First-principles data

Compound & System & Method & Kinetic energy of the departing fragment along the normal (at 117.97 fs) [eV] & Kinetic energy of the departing fragment along the normal (at 154.83 fs) [eV] & Kinetic energy of the departing fragment along the normal (at 209.59 fs) [eV] & Kinetic energy of the departing fragment along the normal (at 270.78 fs) [eV] & Kinetic energy of the departing fragment along the normal (at 321.13 fs) [eV] \\
\hline
reconstructed clean monoclinic HfO$_2$(001) after replacing O with S at a density of 2.8 per nm² & recoil ejection of Hf from the surface, kick along the outward normal to the Hf atom, which has 4 Hf-O and 2 Hf-S bonds to the surface and lies 1.16 Å below the highest atom, 1.06 nm² cell at 0 K, one trajectory after a recoil of 16.98 eV, the departing fragment being the kicked atoms with any ligands that hung on them, less any that have broken away & r2SCAN molecular dynamics & 2.59 & 1.35 & 0.57 & 0.72 & 1.00 \\